Calculations on Co4HfV3 (Im-3m) with DFT-PBEsol yield an energy of mixing from CoV and CoHf in the Pm-3m structure of 67.94 meV/atom, a Poisson's ratio (Hill average) of 0.357, a longitudinal speed of sound in a polycrystal of 5.585 km/s, a transverse speed of sound in a polycrystal of 2.637 km/s and an elastic Debye temperature of 379.9 K.